Simulation summary

[r2SCAN on HSE06 geometries] monoclinic HfO2 [P2_1/c], substitutional La on the Hf site, charge +2, spin 3/2, about C1 symmetry, nucleus: O with 1 O at 2.09 Å and 4 Hf at 2.20 to 2.45 Å, 8.04 Å from the atom with the most spin (remark: a lower, rearranged state exists): e²qQ/h for ¹⁷O = -6.56 MHz, N↑ − N↓ in the atom's Voronoi cell = 0.425 electrons
[r2SCAN on HSE06 geometries] quartz (SiO2) [P3_221], pair made of substitutional B on the Si site and substitutional S on the O site, charge 0, spin 1/2, about C1 symmetry, nucleus: O with 2 Si at 1.61 to 1.62 Å, 2.96 Å from the atom with the most spin: e²qQ/h for ¹⁷O = -4.91 MHz, N↑ − N↓ in the atom's Voronoi cell = 0.023 electrons
[r2SCAN on HSE06 geometries] rutile TiO2, substitutional W on the Ti site, charge 0, spin 1, about Cs symmetry, nucleus: O with 1 W at 1.94 Å and 2 Ti at 1.96 to 2.06 Å, 2.06 Å from the atom with the most spin: e²qQ/h for ¹⁷O = 1.16 MHz, N↑ − N↓ in the atom's Voronoi cell = 0.011 electrons
[r2SCAN on HSE06 geometries] tetragonal SrTiO3, substitutional Au on the Ti site, charge -2, spin 1/2, about C1 symmetry, nucleus: O with 1 Ti at 1.75 Å, 1 Au at 2.31 Å and 3 Sr at 2.45 to 3.08 Å, 2.31 Å from the atom with the most spin (remark: this charge is never the stable one; some of the distortion may be the host's own): e²qQ/h for ¹⁷O = -1.67 MHz, N↑ − N↓ in the atom's Voronoi cell = -0.004 electrons
[r2SCAN on HSE06 geometries] alpha-Al2O3 [R-3c], substitutional Rh on the Al site, charge -3, spin 1/2, about C1 symmetry, nucleus: O with 3 Al at 1.78 to 1.88 Å, 2.56 Å from the atom with the most spin (remark: this charge is never the stable one): e²qQ/h for ¹⁷O = 2.81 MHz, N↑ − N↓ in the atom's Voronoi cell = 0.025 electrons
[DD-PBE0 on HSE06 geometries] zircon (ZrSiO4), pair made of substitutional F on the O site and a Zr vacancy defect, charge 0, spin 1/2, about C1 symmetry, nucleus: O with 1 Si at 1.63 Å and 2 Zr at 2.13 to 2.29 Å, 2.84 Å from the atom with the most spin (remark: this charge is never the stable one; the sign means little, as η is near 1): e²qQ/h for ¹⁷O = 2.94 MHz
[r2SCAN on HSE06 geometries] hafnon (HfSiO4), pair made of substitutional Al on the Si site and substitutional P on the Si site, charge -1, spin 1/2, about C1 symmetry, nucleus: O with 1 P at 1.60 Å and 2 Hf at 2.20 to 2.33 Å, 1.6 Å from the atom with the most spin (remark: this charge is never the stable one): e²qQ/h for ¹⁷O = -5.81 MHz, N↑ − N↓ in the atom's Voronoi cell = 0.027 electrons
[r2SCAN on HSE06 geometries] β-Ga2O3 [C2/m], Ca on Ga's site next to a vacancy of O, charge 0, spin 1/2, on the O site with 3 Ga at a mean 1.91 Å and the Ga site with 6 O at a mean 2.00 Å, about C1 symmetry, nucleus: O with 3 Ga at 1.86 to 1.92 Å, 3.5 Å from the atom with the most spin (remark: this charge is never the stable one): e²qQ/h for ¹⁷O = 6.92 MHz, N↑ − N↓ in the atom's Voronoi cell = 0.020 electrons
[r2SCAN on HSE06 geometries] wurtzite ZnO [P63mc], Cr on Zn's site, charge +1, spin 3/2, about Cs symmetry, nucleus: O with 1 Cr at 1.89 Å and 3 Zn at 2.04 Å, 1.89 Å from the atom with the most spin: e²qQ/h for ¹⁷O = -1.51 MHz, N↑ − N↓ in the atom's Voronoi cell = 0.037 electrons
[r2SCAN on HSE06 geometries] m-ZrO2, pair made of substitutional F on the O site and substitutional N on the O site, charge +1, spin 1/2, on the O site with 3 Zr at a mean 2.09 Å and the O site with 3 Zr at a mean 2.09 Å, about C1 symmetry, nucleus: O with 3 Zr at 2.05 to 2.19 Å, 2.8 Å from the atom with the most spin (remark: this charge is never the stable one): e²qQ/h for ¹⁷O = -0.65 MHz, N↑ − N↓ in the atom's Voronoi cell = 0.035 electrons
[r2SCAN on HSE06 geometries] rutile SnO2 [P4_2/mnm], pair made of substitutional Ga on the Sn site and substitutional N on the O site, charge -1, spin 1/2, about C2v symmetry, nucleus: O with 3 Sn at 2.05 to 2.07 Å, 3.22 Å from the atom with the most spin, mean of 2 alike: e²qQ/h for ¹⁷O = 6.09 MHz, N↑ − N↓ in the atom's Voronoi cell = -0.004 electrons
[r2SCAN on HSE06 geometries] bixbyite In2O3, substitutional Be on the In site, charge +1, spin 1, on the In site with 6 O at a mean 2.19 Å, about C1 symmetry, nucleus: O with 3 In at 2.14 to 2.27 Å, with the most spin, mean of 2 alike (remark: a lower, rearranged state exists): e²qQ/h for ¹⁷O = -10.9 MHz, N↑ − N↓ in the atom's Voronoi cell = 0.761 electrons
[r2SCAN on HSE06 geometries] HfZrO4 [Pc], pair made of substitutional Al on the Zr site and an O vacancy defect, polar orthorhombic phase, Hf and Zr in alternate (001) planes, charge 0, spin 1/2, on the O site with 2 Hf and 2 Zr at a mean 2.19 Å, about C1 symmetry, nucleus: O with 2 Hf at 2.04 to 2.17 Å and 1 Zr at 2.11 Å, 3.5 Å from the atom with the most spin: e²qQ/h for ¹⁷O = 1.61 MHz, N↑ − N↓ in the atom's Voronoi cell = 0.025 electrons
[r2SCAN on HSE06 geometries] MgO [Fm-3m], N on O's site next to Na on Mg's site, charge 0, spin 1, about C2v symmetry, nucleus: O with 6 Mg at 2.09 to 2.11 Å, 3.01 Å from the atom with the most spin, mean of 2 alike: e²qQ/h for ¹⁷O = -0.34 MHz, N↑ − N↓ in the atom's Voronoi cell = -0.004 electrons
[hybrid DFT (HSE06)] cubic Y2O3, pair made of substitutional F on the O site and substitutional N on the O site, charge -1, spin 1/2, about C1 symmetry, nucleus: O with 4 Y at 2.21 to 2.29 Å, 2.25 Å from the atom with the most spin (remark: this charge is never the stable one; the sign means little, as η is near 1): e²qQ/h for ¹⁷O = 0.85 MHz, quadrupolar asymmetry parameter ηQ = 0.94
[r2SCAN on HSE06 geometries] hexagonal La2O3 [P-3m1], N on O's site next to Zr on La's site, charge +1, spin 1/2, on the O site with 6 La at a mean 2.73 Å, about C1 symmetry, nucleus: O with 1 Zr at 2.13 Å and 3 La at 2.46 to 2.58 Å, 2.65 Å from the atom with the most spin (remark: this charge is never the stable one): e²qQ/h for ¹⁷O = -1.11 MHz, N↑ − N↓ in the atom's Voronoi cell = 0.079 electrons